First-principles data

compound & symmetry & case & method & remark & result \\
\hline
monoclinic hafnium(IV) oxide & No. 14 & tantalum replacing hafnium next to barium replacing hafnium, N↑ − N↓ equivalent to 0 μB at q = +1 and 1 μB at q = 0 & HSE06 + one-dimensional multiphonon theory & one charge is never the lowest (negative U); the host also self-traps holes; from an extrapolated curve; such values missed their lab check badly, and real capture can be far faster & direct non-radiative multiphonon capture cross-section for holes at 300 K, defect initially in charge state 0 3.3e-18 cm²; direct non-radiative multiphonon capture cross-section for holes at 150 K, defect initially in charge state 0 2e-19 cm²; direct non-radiative multiphonon capture cross-section for holes at 450 K, defect initially in charge state 0 1.2e-17 cm²; hole capture coefficient Cp at 300 K by direct multiphonon capture, initial charge state 0 2.2e-11 cm³/s; thermal activation energy of σp near 300 K, hole capture by the defect in charge state 0 0.10 eV \\
monoclinic indium gallium zinc oxide (InGaZnO4) & No. 10 & interstitial fluorine atom next to silicon replacing gallium, no cation disorder, net spin moment per supercell 2 μB in charge state +2 and 1 μB in charge state +1 & HISS + one-dimensional multiphonon theory with HSE06 coupling & the same atoms are lower as another defect; the pair isn't bound at some charges; from an extrapolated curve; other routes probably dominate; such values missed their lab check badly, and real capture can be far faster & direct multiphonon-emission cross section for conduction-band electron capture at 300 K, q = +2 1.6e-22 cm² \\
wurtzite AlN & P63mc & As on N's site, net spin 1 μB at charge +1 and 0 μB at charge 0 & DD-r2SCAN + one-dimensional multiphonon theory with HSE06 coupling & from an extrapolated curve; such values missed their lab check badly, and real capture can be far faster & direct non-radiative multiphonon capture cross-section for holes at 300 K, defect initially in charge state 0 8.4e-17 cm² \\
hafnium zirconate (HfZrO4) & No. 7 & vacant oxygen site next to yttrium replacing zirconium, at an O site coordinated by 1 Hf and 2 Zr (mean distance 2.11 Å), magnetic moment 0 μB in charge state -1 and 1 μB in charge state -2, metastable configuration in charge state -1 & DD-r2SCAN + one-dimensional multiphonon theory with HSE06 coupling & one charge is never the lowest (negative U); the pair isn't bound at some charges; such values missed their lab check badly, and real capture can be far faster & direct multiphonon-emission cross section for conduction-band electron capture at 300 K, q = -1 5.1e-17 cm² \\
low quartz (silicon(IV) oxide) & - & hafnium replacing silicon next to fluorine replacing oxygen, N↑ − N↓ equivalent to 0 μB at q = +1 and 1 μB at q = 0, higher-lying local minimum at q = 0 & r2SCAN + one-dimensional multiphonon theory with HSE06 coupling & it has rearranged away from the named sites; one charge is never the lowest (negative U); one vibration describes it poorly; from an extrapolated curve; near or past the s-wave limit, so it only shows fast capture; such values missed their lab check badly, and real capture can be far faster & direct multiphonon-emission cross section for conduction-band electron capture at 300 K, q = +1 8.1e-13 cm² \\
anatase TiO2 & I41/amd & vacancy of Ti, net spin 1 μB at charge -1 and 0 μB at charge -2, in a metastable form at charge -2 & HSE06 + one-dimensional multiphonon theory & one charge is never the lowest (negative U); the host also self-traps holes; from an extrapolated curve; other routes probably dominate; such values missed their lab check badly, and real capture can be far faster & direct non-radiative multiphonon capture cross-section for holes at 300 K, defect initially in charge state -2 5.9e-16 cm²; direct non-radiative multiphonon capture cross-section for holes at 150 K, defect initially in charge state -2 8.5e-16 cm²; direct non-radiative multiphonon capture cross-section for holes at 450 K, defect initially in charge state -2 5.7e-16 cm²; hole capture coefficient Cp at 300 K by direct multiphonon capture, initial charge state -2 5.6e-09 cm³/s; thermal activation energy of σp near 300 K, hole capture by the defect in charge state -2 -0.01 eV \\
wurtzite GaN & P63mc & Be on Ga's site next to Mg on Ga's site, net spin 1 μB at charge +1 and 0 μB at charge 0 & HSE06 + one-dimensional multiphonon theory & one charge is never the lowest (negative U); the spin is unsure; other routes probably dominate; such values missed their lab check badly, and real capture can be far faster & direct multiphonon-emission cross section for conduction-band electron capture at 300 K, q = +1 1.1e-20 cm²; direct multiphonon-emission cross section for conduction-band electron capture at 150 K, q = +1 4.8e-21 cm²; direct multiphonon-emission cross section for conduction-band electron capture at 450 K, q = +1 4.7e-20 cm²; electron capture coefficient Cn at 300 K by direct multiphonon capture, initial charge state +1 2.9e-13 cm³/s; thermal activation energy of σn near 300 K, electron capture at q = +1 0.07 eV \\
4H-carborundum & No. 186 & magnesium replacing silicon next to magnesium replacing silicon, kk configuration on Si sites, total magnetic moment 2 μ_B for q = -2 and 1 μ_B for q = -3 & HISS + one-dimensional multiphonon theory with HSE06 coupling & the spin is unsure; the pair isn't bound at some charges; from an extrapolated curve; other routes probably dominate; such values missed their lab check badly, and real capture can be far faster & direct non-radiative multiphonon capture cross-section for holes at 300 K, defect initially in charge state -3 2.4e-18 cm² \\
c-diindium trioxide & - & rhodium replacing indium, on In bonded to 6 O at 2.18 Å on average, magnetization 2 μB per cell at charge +2 and 1 μB per cell at charge +1 & DD-r2SCAN + one-dimensional multiphonon theory with HSE06 coupling & the carrier changes its orbital on the way; other routes probably dominate; such values missed their lab check badly, and real capture can be far faster & direct multiphonon-emission cross section for conduction-band electron capture at 300 K, q = +2 5.1e-23 cm² \\
beta-trisilicon tetranitride & - & hafnium replacing silicon next to carbon replacing silicon, N↑ − N↓ equivalent to 0 μB at q = 0 and 1 μB at q = -1 & r2SCAN + one-dimensional multiphonon theory with HSE06 coupling & depends on where the coupling is taken; such values missed their lab check badly, and real capture can be far faster & direct multiphonon-emission cross section for conduction-band electron capture at 300 K, q = 0 5.9e-21 cm² \\
wurtzite zinc monoxide & No. 186 & vacant oxygen site next to sulfur replacing oxygen, N↑ − N↓ equivalent to 1 μB at q = +1 and 0 μB at q = 0 & HSE06 + one-dimensional multiphonon theory & one charge is never the lowest (negative U); from an extrapolated curve; near or past the s-wave limit, so it only shows fast capture; such values missed their lab check badly, and real capture can be far faster & direct multiphonon-emission cross section for conduction-band electron capture at 300 K, q = +1 2.8e-12 cm²; direct multiphonon-emission cross section for conduction-band electron capture at 150 K, q = +1 6.3e-12 cm²; direct multiphonon-emission cross section for conduction-band electron capture at 450 K, q = +1 1.6e-12 cm²; electron capture coefficient Cn at 300 K by direct multiphonon capture, initial charge state +1 6.6e-05 cm³/s; thermal activation energy of σn near 300 K, electron capture at q = +1 -0.03 eV \\